Computed values

We ran optB88-vdW//rev-vdW-DF2 on the surface reaction SiH2F* → SiHF* + H* on the Ni-terminated δ-Ni2Si(100) surface (axes b < a < c) (remark: the same calculation in rev-vdW-DF2 missed its lab check) and found that its forward activation barrier from the adsorbed reactant is 0.35 eV.